Computed values

Task: estimate the HISS result for a threefold-coordinated Ga atom with one dangling bond and three N neighbours, near the interface between Al$_2$O$_3$ and Al$_{0.25}$Ga$_{0.75}$N(0001) (0.9 Å into the Al0.25Ga0.75N from interface 1, the Ga face, (0001), of Al0.25Ga0.75N against Al2O3, total charge 0, reaction: among the atoms of Ga-F + H2O, a step that breaks Ga-F, O-Al, Al-F and O-H and forms O-H, Al-O and Al-F) (remark: one path at one site in one model; not checked against measurements).
Answer: final-state energy E$_{FS}$ measured from the neutral passivated site and gas-phase H$_2$O at infinite separation 0.37 eV